First-principles data

According to r²SCAN, interstitial O in a stack of monoclinic HfO2(010) between TiN(001) electrodes (2.1 Å from the electrode's outer plane at interface 1, 9.4×10¹³ per cm²) (remark: one site in one model; the defect moves or rebonds away from this site; includes another atom's leaving its site; includes a wider rearrangement of the stack; not checked against measurements) has a formation energy at the electrode's Fermi level (against O2 molecules) of -6.12 eV.